Nb4O5 (P42/nmc) by r2SCAN => maximum magnetic moment on an individual atom 0.17 μB, magnetisation μ0M 0.00 T, energy advantage of parallel spin alignment over the best alternative arrangement -13 meV per magnetic atom
CsH2PO2 (Pnma) by r2SCAN => incompressibility 12 GPa